Computed values

Task: estimate the MACE-MPA-0 (machine-learned potential) result for a (100) slab of rutile-type IrO$_{2}$ (6.8 Å film).
Answer: surface energy γ 1.70 J/m2

Q: What does GGA-PBEsol give for the (11-20) surface of WMoN2 in P3m1 (7.3 Å film)?
A: The surface energy γ is 1.60 J/m2.

Q: What does r²SCAN give for the (010) surface of Rb4PdPtC4 in C2/m (8.0 Å film) (remark: doubtful: it includes the strain energy of another functional's geometry)?
A: The surface energy γ is 0.41 J/m2.

Q: What does GGA-PBEsol give for a (11$\bar{2}$0) slab of ordered ZnS$_{0.75}$Se$_{0.25}$ in P3m1 (5.7 Å film)?
A: The surface energy γ is 0.49 J/m2.

Task: estimate the LDA result for a (110) slab of MnCoB$_{4}$ in Pmm2 (9.4 Å film) (remark: doubtful: it includes the strain energy of another functional's geometry).
Answer: surface energy γ 2.76 J/m2

Q: What does PET-MAD-S 1.6 (machine-learned potential) give for the (10-10) surface of wurtzite ZnTe in P63mc (11.3 Å film)?
A: The surface energy γ is 0.31 J/m2.
Experimentally, ZnTe (F-43m) has a surface energy of 0.56 J/m² ((110) face, fracture energy, fracture experiments).

Task: estimate the LDA result for a (010) slab of ordered Cd$_{0.5}$Zn$_{0.5}$O in Pmn2$_{1}$ (6.1 Å film) (remark: doubtful: it includes the strain energy of another functional's geometry).
Answer: surface energy γ 2.31 J/m2

Q: What does r²SCAN give for a (110) slab of rutile SnO$_{2}$ (6.8 Å film)?
A: The surface energy γ is 1.21 J/m2.

Task: estimate the r²SCAN result for a (010) slab of ordered Ga$_{0.5}$Al$_{0.5}$Sb in Cm (11.2 Å film) (remark: doubtful: it includes the strain energy of another functional's geometry).
Answer: surface energy γ 0.37 J/m2

Q: What does GGA-PBE give for the (001) surface of FeSi-type RuSi in P213 (7.0 Å film) (remark: doubtful: it includes the strain energy of another functional's geometry)?
A: The surface energy γ is 2.08 J/m2.

Task: estimate the PET-OMAD-S (machine-learned potential) result for the (010) surface of ZrTiNbN3 in Imm2 (4.4 Å film).
Answer: surface energy γ 1.26 J/m2

Q: What does r²SCAN give for a (11$\bar{2}$0) slab of AgRu in P$\bar{6}$m2 (5.4 Å film) (remark: doubtful: it includes the strain energy of another functional's geometry)?
A: The surface energy γ is 1.38 J/m2.